DFT results

Task: estimate the PBEsol result for Mg2ZnO3 [C2/m] (-3% biaxial strain in the (001) plane).
Answer: lattice constant a 9.193 Å, lattice constant b 4.103 Å, lattice constant c 6.078 Å, density 4.917 g/cm³, mean distance to the nearest neighbour 2.051 Å and shortest distance from Mg to its first shell of neighbours 2.049 Å

Task: estimate the rigid-ion Morse (force field) result for TiSnBa₂O₆ [Fm-3m, No. 225] (remark: doubtful).
Answer: energy relative to the P4mm structure -2.90 meV/atom

Measurements on MnS2 (hauserite, Pa-3) find a formation enthalpy of -0.7732 eV/atom (298.15 K).
Task: estimate the LDA result for MnS2 [Fd-3m] (remark: doubtful: it includes the strain energy of another functional's geometry).
Answer: formation energy -0.62 eV/atom

Q: What does PBE give for FeLaSi [I4₁md, No. 109]?
A: The formation energy is -0.38 eV/atom.

Task: estimate the r2SCAN result for Ga6AlP2As5 [R3m] (-1% uniaxial strain along [0001]).
Answer: mean electron effective mass 0.11 m_e

Task: estimate the HSE06@PBE result for Ga₃PAs₂ [P3m1, No. 156].
Answer: calculated smallest direct gap 1.762 eV

As measured, BaHf0.5Ti0.5O3 (alloy, Pm-3m) has a static permittivity of 90 (film, approximate, after 700 °C anneal, on TiN).
Q: What does PBEsol give for TiHfBa₂O₆ [Fm-3m, No. 225]?
A: The static dielectric constant is 73.2.

In experiments on unstrained K2CO3 (monoclinic, P21/c), the density is 2.43 g/cm³ (given as specific gravity). In experiments on unstrained K2CO3 (α, P63/mmc), a = 5.66 Å (773 K).
Q: What does PBE give for K2CO3 [P63/mmc] (+1.5% uniaxial strain along [0001])?
A: The lattice constant a is 5.769 Å, the lattice constant c is 7.242 Å, the density is 2.199 g/cm³, the mean distance to the nearest neighbour is 1.808 Å, the shortest distance from K to its first shell of neighbours is 2.717 Å and the longest distance from K to its first shell of neighbours is 2.907 Å.

Q: What does PBEsol give for TiSnSr₂O₆ [Fm-3m, No. 225]?
A: The lowest optical phonon at the zone centre (negative if imaginary) is -138.3 cm⁻¹, the mean electronic relative permittivity is 4.931, the long-wavelength refractive index (mean over directions) is 2.221 and the birefringence (extraordinary less ordinary index) is 0.000.

In experiments on AgY (Pm-3m), the band gap is 0 eV (B2 (CsCl type), a metal, no gap).
Task: estimate the PBE result for CsCl-type AgY.
Answer: calculated band gap 0.00 eV

Q: What does r2SCAN give for beta-Y2Si2O7 [C2/m] (+2% uniaxial strain along [001])?
A: The calculated band gap is 5.51 eV.

Q: What does HSE06@PBE give for Al₂YLaO₆ [P4/mmm, No. 123]?
A: The calculated smallest direct gap is 5.021 eV.